{"compound": "trigonal HfO6SiZr", "space_group": "No. 156", "method": "HSE06 hybrid DFT", "computed minimum vertical band gap [eV]": 3.869}
{"compound": "orthorhombic Mo3NbSe8", "space_group": "No. 25", "system": "-2.25% (001) biaxial strain, out-of-plane dimension fixed", "method": "PBE+D3(BJ)", "remark": "doubtful", "near-Fermi-level density of states (DOS, window half-width ≈ 0.4 eV) [states/eV per atom]": 0.276}